Relaxed structures from a DFT study of interstitial B at the Σ11 (113)[1-10] symmetric tilt grain boundary in fluorite NiSi2

They can include metastable forms and reference structures, such as a clean host or a free molecule. Learned potentials proposed many of the starting structures, and made any amorphous part.

A periodic cell (BNi42Si84), relaxed in r2SCAN with the first 21 atoms held:
127
Lattice="5.7128 -6.3158 0 5.7128 6.3158 0 0 0 23.3645" pbc="T T T"
Si 3.197 -3.366 0
Si 7.006 -3.366 0
Si 5.135 -1.866 0
Si 8.944 -1.866 0
Ni 1.745 0.496 0
Ni 5.553 0.496 0
Ni 9.362 0.496 0
Si 5.102 2.95 0
Si 7.039 4.45 0
Si 3.672 -0.09 1.33
Si 7.48 -0.09 1.33
Si 11.289 -0.09 1.33
Ni 3.865 -2.356 1.942
Ni 7.674 -2.356 1.942
Ni 5.769 3.96 1.942
Ni 3.865 -2.356 21.422
Ni 7.674 -2.356 21.422
Ni 5.769 3.96 21.422
Si 3.672 -0.09 22.034
Si 7.48 -0.09 22.034
Si 11.289 -0.09 22.034
Si 1.862 1.619 2.09
Si 5.672 1.62 2.091
Si 9.48 1.619 2.088
Si 5.742 -2.889 3.056
Si 3.837 3.433 3.068
Si 7.646 3.428 3.059
Ni 5.69 -5.243 3.355
Ni 3.788 1.081 3.363
Ni 7.599 1.074 3.353
Si 3.806 -1.192 3.857
Si 7.618 -1.196 3.862
Si 5.71 5.116 3.868
Si 1.888 0.52 4.573
Si 5.703 0.52 4.572
Si 9.506 0.515 4.574
Ni 1.91 -1.735 5.142
Ni 5.714 -1.738 5.139
Ni 9.527 -1.737 5.16
Si 5.693 -4.052 5.351
Si 3.798 2.27 5.365
Si 7.606 2.269 5.352
Si 3.814 -2.31 6.31
Si 7.613 -2.3 6.321
Si 5.727 4.001 6.345
Ni 1.881 1.7 6.563
Ni 5.716 1.699 6.55
Ni 9.502 1.682 6.561
Si 1.915 -0.567 7.111
Si 5.708 -0.559 7.107
Si 9.523 -0.58 7.136
Si 5.699 -5.184 7.784
Si 3.817 1.135 7.766
Si 7.593 1.156 7.83
Ni 3.82 -1.125 8.344
Ni 7.596 -1.109 8.352
Ni 5.742 5.186 8.36
Si 3.805 -3.457 8.582
Si 7.558 -3.436 8.614
Si 5.705 2.826 8.669
Si 1.954 -1.655 9.616
Si 9.522 -1.708 9.57
Si 5.698 -1.634 9.639
Ni 5.705 -4.011 9.748
Ni 3.695 2.315 9.66
Ni 7.655 2.307 9.816
Si 0.13 0.035 10.342
Si 3.821 0.161 10.337
Si 7.614 -0.02 10.388
B 1.889 1.628 10.512
Si 9.58 1.542 10.91
Ni 9.619 -0.596 11.647
Si 2.648 -2.788 11.73
Si 5.058 -2.823 11.732
Ni 1.974 -0.397 11.675
Ni 5.714 -0.374 11.697
Si 6.253 1.952 11.72
Si 4.266 3.271 11.666
Si 1.908 1.884 12.45
Si 5.724 -6.186 13.01
Si 7.691 0.112 13.009
Si 3.857 0.184 13.029
Ni 5.768 -3.874 13.626
Ni 7.588 2.421 13.58
Ni 3.708 2.412 13.691
Si 9.537 -1.594 13.784
Si 1.904 -1.549 13.781
Si 5.744 -1.527 13.79
Si 3.803 -3.4 14.717
Si 5.699 2.922 14.725
Si 7.589 -3.322 14.829
Ni 3.813 -1.04 15.029
Ni 5.719 5.288 15.031
Ni 7.633 -1.004 15.052
Si 7.615 1.258 15.537
Si 5.697 -5.078 15.557
Si 3.805 1.217 15.59
Si 1.91 -0.493 16.264
Si 5.712 -0.484 16.264
Si 9.534 -0.488 16.267
Ni 1.887 1.764 16.836
Ni 5.707 1.766 16.821
Ni 9.512 1.762 16.82
Si 3.813 -2.251 17.03
Si 5.721 4.071 17.029
Si 7.622 -2.228 17.068
Si 5.694 -3.996 18.024
Si 3.801 2.316 18.023
Si 7.609 2.319 18.015
Ni 1.91 -1.687 18.223
Ni 5.715 -1.682 18.225
Ni 9.532 -1.689 18.228
Si 1.89 0.56 18.802
Si 5.702 0.567 18.793
Si 9.51 0.563 18.789
Si 3.807 -1.169 19.509
Si 7.618 -1.165 19.515
Si 5.717 5.146 19.509
Ni 5.691 -5.217 20.019
Ni 3.791 1.099 20.018
Ni 7.601 1.1 20.014
Si 5.741 -2.861 20.304
Si 3.839 3.454 20.305
Si 7.646 3.454 20.301
Si 1.865 1.628 21.278
Si 5.674 1.629 21.277
Si 9.482 1.628 21.279

A slab (BNi42Si84), relaxed in r2SCAN with the first 21 atoms held:
127
Lattice="5.7128 -6.3158 0 5.7128 6.3158 0 0 0 35.05" pbc="T T F"
Ni 3.911 -2.376 16.39
Ni 7.72 -2.376 16.39
Ni 5.816 3.94 16.39
Si 3.719 -0.104 16.989
Si 7.528 -0.104 16.989
Si 5.624 6.212 16.989
Si 3.239 -3.394 18.323
Si 7.047 -3.394 18.323
Si 5.179 -1.893 18.329
Si 8.988 -1.893 18.329
Ni 1.791 0.472 18.328
Ni 5.599 0.472 18.328
Ni 9.408 0.472 18.328
Si 5.143 2.922 18.323
Si 7.084 4.423 18.329
Si 3.718 -0.099 19.673
Si 7.527 -0.099 19.673
Si 5.623 6.217 19.673
Ni 3.9 -2.373 20.252
Ni 7.709 -2.373 20.252
Ni 5.804 3.943 20.252
Si 5.752 -2.817 6.494
Si 3.848 3.499 6.494
Si 7.657 3.499 6.495
Ni 1.944 -0.485 6.907
Ni 5.753 -0.484 6.906
Ni 9.561 -0.484 6.906
Si 1.938 1.873 7.083
Si 5.747 1.873 7.082
Si 9.555 1.873 7.082
Si 5.753 -6.232 7.936
Si 3.849 0.084 7.937
Si 7.658 0.084 7.937
Ni 5.748 -3.96 8.574
Ni 3.844 2.356 8.574
Ni 7.652 2.356 8.574
Si 1.942 -1.662 8.809
Si 5.75 -1.662 8.809
Si 9.559 -1.662 8.809
Si 3.844 -3.407 9.693
Si 7.652 -3.407 9.693
Si 5.748 2.908 9.693
Ni 3.847 -1.092 10.036
Ni 7.656 -1.092 10.036
Ni 5.751 5.224 10.036
Si 5.743 -5.144 10.488
Si 3.839 1.171 10.488
Si 7.648 1.171 10.488
Si 1.943 -0.553 11.23
Si 5.751 -0.553 11.231
Si 9.559 -0.553 11.231
Ni 1.933 1.723 11.745
Ni 5.741 1.723 11.745
Ni 9.55 1.723 11.745
Si 3.851 -2.287 12.03
Si 7.66 -2.287 12.03
Si 5.756 4.029 12.03
Si 5.741 -4.033 12.956
Si 3.837 2.283 12.956
Si 7.646 2.283 12.956
Ni 1.947 -1.726 13.212
Ni 5.756 -1.726 13.213
Ni 9.564 -1.726 13.213
Si 1.933 0.532 13.732
Si 5.742 0.532 13.732
Si 9.55 0.532 13.732
Si 3.847 -1.198 14.478
Si 7.656 -1.198 14.478
Si 5.753 5.118 14.478
Ni 5.735 -5.24 14.959
Ni 3.831 1.075 14.958
Ni 7.639 1.074 14.96
Si 5.787 -2.893 15.27
Si 3.884 3.422 15.27
Si 7.692 3.423 15.269
Si 1.906 1.606 16.231
Si 5.714 1.607 16.231
Si 9.523 1.607 16.232
Si 1.899 1.612 20.42
Si 5.704 1.61 20.423
Si 9.518 1.611 20.424
Si 5.771 -2.892 21.37
Si 3.877 3.425 21.369
Si 7.678 3.426 21.396
Ni 5.734 -5.231 21.698
Ni 3.817 1.084 21.697
Ni 7.631 1.084 21.7
Si 3.818 -1.194 22.171
Si 7.644 -1.191 22.164
Si 5.758 5.121 22.168
Si 1.925 0.522 22.933
Si 5.728 0.541 22.928
Si 9.547 0.542 22.929
Ni 5.71 -1.72 23.41
Ni 9.585 -1.721 23.409
Ni 1.934 -1.73 23.47
Si 5.727 -4.023 23.698
Si 3.831 2.292 23.697
Si 7.635 2.282 23.714
Si 7.648 -2.303 24.501
Si 3.843 -2.28 24.664
Si 5.737 4.034 24.665
Ni 1.923 1.73 24.903
Ni 5.724 1.743 24.913
Ni 9.547 1.744 24.913
Si 5.695 -0.542 25.403
Si 9.596 -0.543 25.401
Si 1.931 -0.548 25.45
Si 5.719 -5.155 26.154
Si 3.842 1.164 26.155
Si 7.637 1.166 26.15
Ni 7.647 -1.1 26.381
Ni 3.837 -1.088 26.644
Ni 5.739 5.224 26.646
Si 7.641 -3.285 26.912
Si 3.848 -3.427 27.074
Si 5.72 2.886 27.075
Si 1.93 -1.785 27.932
Si 5.845 -1.618 27.854
Si 9.438 -1.621 27.858
Ni 5.838 -3.944 28.038
Ni 3.729 2.368 28.045
Ni 7.641 2.251 28.081
Si 7.642 -0.033 28.532
B 1.926 1.648 28.512
Si 0.546 0.17 28.617
Si 3.304 0.165 28.618

A slab (BNi42Si84), relaxed in r2SCAN with the first 21 atoms held:
127
Lattice="5.7128 -6.3158 0 5.7128 6.3158 0 0 0 35.05" pbc="T T F"
Ni 3.911 -2.376 16.39
Ni 7.72 -2.376 16.39
Ni 5.816 3.94 16.39
Si 3.719 -0.104 16.989
Si 7.528 -0.104 16.989
Si 5.624 6.212 16.989
Si 3.239 -3.394 18.323
Si 7.047 -3.394 18.323
Si 5.179 -1.893 18.329
Si 8.988 -1.893 18.329
Ni 1.791 0.472 18.328
Ni 5.599 0.472 18.328
Ni 9.408 0.472 18.328
Si 5.143 2.922 18.323
Si 7.084 4.423 18.329
Si 3.718 -0.099 19.673
Si 7.527 -0.099 19.673
Si 5.623 6.217 19.673
Ni 3.9 -2.373 20.252
Ni 7.709 -2.373 20.252
Ni 5.804 3.943 20.252
Si 5.75 -2.814 6.497
Si 3.845 3.502 6.496
Si 7.654 3.502 6.496
Ni 1.941 -0.481 6.909
Ni 5.75 -0.482 6.909
Ni 9.559 -0.482 6.909
Si 1.936 1.876 7.084
Si 5.744 1.876 7.084
Si 9.553 1.876 7.084
Si 5.751 -6.229 7.939
Si 3.846 0.087 7.939
Si 7.655 0.087 7.939
Ni 5.745 -3.957 8.576
Ni 3.841 2.359 8.576
Ni 7.65 2.359 8.575
Si 1.94 -1.659 8.811
Si 5.748 -1.659 8.811
Si 9.557 -1.659 8.811
Si 3.841 -3.405 9.695
Si 7.65 -3.405 9.695
Si 5.746 2.911 9.695
Ni 3.845 -1.089 10.038
Ni 7.654 -1.089 10.038
Ni 5.749 5.226 10.038
Si 5.742 -5.142 10.489
Si 3.837 1.174 10.489
Si 7.646 1.174 10.488
Si 1.941 -0.551 11.232
Si 5.749 -0.551 11.232
Si 9.558 -0.551 11.232
Ni 1.931 1.724 11.746
Ni 5.74 1.725 11.745
Ni 9.548 1.724 11.745
Si 3.85 -2.285 12.031
Si 7.659 -2.285 12.031
Si 5.755 4.031 12.031
Si 5.739 -4.032 12.957
Si 3.836 2.284 12.957
Si 7.644 2.284 12.957
Ni 1.946 -1.724 13.214
Ni 5.754 -1.725 13.213
Ni 9.563 -1.725 13.214
Si 1.932 0.534 13.734
Si 5.74 0.533 13.732
Si 9.549 0.533 13.732
Si 3.847 -1.197 14.479
Si 7.655 -1.197 14.479
Si 5.751 5.119 14.479
Ni 5.733 -5.24 14.96
Ni 3.83 1.076 14.96
Ni 7.638 1.076 14.959
Si 5.787 -2.892 15.27
Si 3.883 3.423 15.271
Si 7.692 3.424 15.271
Si 1.905 1.607 16.232
Si 5.714 1.607 16.233
Si 9.522 1.607 16.232
Si 1.893 1.611 20.42
Si 5.7 1.613 20.425
Si 9.503 1.611 20.424
Si 5.775 -2.877 21.402
Si 3.869 3.433 21.381
Si 7.684 3.417 21.366
Ni 5.713 -5.224 21.69
Ni 3.817 1.093 21.698
Ni 7.616 1.08 21.7
Si 3.858 -1.188 22.168
Si 7.638 -1.196 22.175
Si 5.738 5.13 22.161
Si 1.915 0.548 22.92
Si 5.72 0.538 22.94
Si 9.532 0.551 22.927
Ni 1.959 -1.723 23.383
Ni 9.545 -1.71 23.426
Ni 5.752 -1.711 23.477
Si 5.707 -4.021 23.701
Si 3.822 2.299 23.707
Si 7.621 2.295 23.702
Si 5.775 4.012 24.541
Si 3.825 -2.25 24.649
Si 7.661 -2.257 24.67
Ni 5.727 1.721 24.929
Ni 1.902 1.768 24.892
Ni 9.503 1.758 24.916
Si 1.976 -0.513 25.355
Si 9.536 -0.54 25.411
Si 5.786 -0.556 25.483
Si 5.7 -5.115 26.138
Si 7.632 1.155 26.213
Si 3.795 1.262 26.186
Ni 5.8 5.259 26.412
Ni 3.832 -1.016 26.601
Ni 7.74 -1.144 26.705
Si 7.454 -3.455 27.027
Si 3.705 -3.345 27.025
Si 5.657 3.007 26.985
B 9.907 -1.609 27.424
Si 1.842 -1.552 27.979
Si 5.656 -1.615 27.975
Ni 3.702 2.607 28.031
Ni 5.545 -4.006 28.073
Ni 7.517 2.407 28.06
Si 11.189 -0.043 28.478
Si 3.693 0.276 28.556
Si 7.212 0.166 28.682
Si 8.728 -1.671 28.995
